DFT results

1. (10-13) trigonal Hf2Ti3N4 surface (space group P-3m1, trigonal): DFT-r2SCAN (remark: on (10−13), with the saddle 0.53 eV below the gas) barrier to splitting gaseous H2O in r2SCAN 0.00 eV
2. Hf8N5 (space group P-4m2), (001) surface: DFT-r2SCAN (remark: on the Hf2N side of (001), with the saddle 0.47 eV below the gas) barrier to splitting gaseous H2O in r2SCAN 0.00 eV
3. Pt8Si2P (space group C2/m), (201) surface: DFT-r2SCAN (remark: on (201), next to Pt) barrier to splitting gaseous H2O in r2SCAN 0.31 eV, barrier to splitting adsorbed H2O in r2SCAN 0.96 eV, transition-state energy for splitting H2O in r2SCAN 0.306 eV, energy of H2O's fragments side by side in r2SCAN -0.40 eV
4. (2 1 0) orthorhombic TiIrSi surface (space group Pnma, orthorhombic): DFT-r2SCAN (remark: on (210), with the saddle 0.51 eV below the gas) barrier to splitting gaseous H2O in r2SCAN 0.00 eV
5. (0 1 0) monoclinic HfNb6Mo2 surface (space group C2/m, monoclinic): DFT-r2SCAN (remark: on (010), with the saddle 0.71 eV below the gas) barrier to splitting gaseous H2O in r2SCAN 0.00 eV
6. (1 0 0) cubic Ta4C3N surface (space group Pm-3m, cubic): DFT-r2SCAN (remark: on the Ta2CN side of (100), with the saddle 0.26 eV below the gas) barrier to splitting gaseous H2O in r2SCAN 0.00 eV
7. Cr2VTe4 (space group C2/m), (20-1) surface: DFT-r2SCAN (remark: on (20−1), O next to Cr, H to Te) barrier to splitting gaseous H2O in r2SCAN 0.96 eV, barrier to splitting adsorbed H2O in r2SCAN 1.61 eV, transition-state energy for splitting H2O in r2SCAN 0.96 eV, energy of H2O's fragments side by side in r2SCAN 0.62 eV
8. La2GeS (space group I41/amd), (100) surface: DFT-r2SCAN (remark: on (100), with the saddle 0.32 eV below the gas) barrier to splitting gaseous H2O in r2SCAN 0.00 eV
9. Y2NpRu3 (space group P63/mmc), (10-12) surface: DFT-r2SCAN (remark: on (10−12), with the saddle 0.79 eV below the gas) barrier to splitting gaseous H2O in r2SCAN 0.00 eV
10. (1 0 0) orthorhombic Nb3C surface (space group Pmmn, orthorhombic): DFT-r2SCAN (remark: on (100), with the saddle 0.80 eV below the gas) barrier to splitting gaseous H2O in r2SCAN 0.00 eV
11. (1 0 1) tetragonal BaZn12 surface (space group I4/mmm, tetragonal): DFT-r2SCAN (remark: on the first side of (101), O next to Ba, H to Ba and Zn) barrier to splitting gaseous H2O in r2SCAN 0.39 eV, barrier to splitting adsorbed H2O in r2SCAN 1.06 eV, transition-state energy for splitting H2O in r2SCAN 0.395 eV
12. (01-12) rhombohedral Sc3AsTe2 surface (space group R-3m, rhombohedral): DFT-r2SCAN (remark: on (01−12), with the saddle 0.07 eV below the gas) barrier to splitting gaseous H2O in r2SCAN 0.00 eV
13. (2 0 1) tetragonal Ti2ReB2 surface (space group P4/mbm, tetragonal): DFT-r2SCAN (remark: on (201), with the saddle 0.76 eV below the gas) barrier to splitting gaseous H2O in r2SCAN 0.00 eV
14. CaCu2Zn3 (space group P6/mmm), (10-10) surface: DFT-r2SCAN (remark: on the CaZn side of (10−10), with the saddle 0.54 eV below the gas) barrier to splitting gaseous H2O in r2SCAN 0.00 eV
15. (10-10) hexagonal Hf5GaSn3 surface (space group P63/mcm, hexagonal): DFT-r2SCAN (remark: on (10−10), with the saddle 0.41 eV below the gas) barrier to splitting gaseous H2O in r2SCAN 0.00 eV
16. (1 0 1) tetragonal ZrIn surface (space group P4/mmm, tetragonal): DFT-r2SCAN (remark: on (101), with the saddle 0.40 eV below the gas) barrier to splitting gaseous H2O in r2SCAN 0.00 eV
17. (1 3 0) orthorhombic Zr3AlN surface (space group Cmcm, orthorhombic): DFT-r2SCAN (remark: on (130), with the saddle 0.60 eV below the gas) barrier to splitting gaseous H2O in r2SCAN 0.00 eV
18. (10-10) hexagonal CaNd5Mg3 surface (space group P63/mcm, hexagonal): DFT-r2SCAN (remark: on the CaNdMg side of (10−10)) barrier to splitting gaseous H2O in r2SCAN 0.00 eV